With M06-SX, we obtain for VRu2Zn (P4/mmm) (at 16 GPa) an electronic density of states near the Fermi level (within about 0.2 eV) of 0.277 states/eV per atom and a mean carrier speed at the Fermi energy of 7.067 10⁵ m/s.
Calculations on rhombohedral Sb (R-3m) (+1.12% shear strain between [1-100] and [0001]) with LDA (VWN) yield an electronic density of states near the Fermi level (within about 0.2 eV) of 0.071 states/eV per atom.
With optPBE-vdW, we obtain for dinickel germanide (P6_3/mmc) an electronic density of states near the Fermi level (within about 0.2 eV) of 0.645 states/eV per atom.
With PBEsol, we obtain for Zr2Zn3Si (Pmm2) (on the lattice of Zr2Zn3Ga) an electronic density of states near the Fermi level (within about 0.2 eV) of 0.432 states/eV per atom.